First-principles data

1. Ti2FeRh (Fm-3m), neutral Fe vacancy: r2SCAN change in total supercell magnetisation on introducing a vacancy -1.74 μB
2. Ni2Th13O24 (P4/mmm, No. 123), neutral vacant O site: r2SCAN change in total supercell magnetisation on introducing a vacancy 0.00 μB